Computed values

clean Mo(110), MoCl5 adsorbed on a full inhibitor layer of butylamine (bound by BuNH2 → C4H10N* + ½ H2; 5.9 per nm²), 1.54 nm² supercell
functional: r2SCAN+rVV10
remark: it binds more strongly between the inhibitors; the adsorbed precursor is ionized, so this holds only at about one per cell
shortest distance from the molecule's Mo to an inhibitor's H: 2.78 Å
vertical distance of the precursor's Mo above the undisturbed layer's highest heavy atom: 2.7 Å
q_Bader of the adsorbed molecule: -0.69 e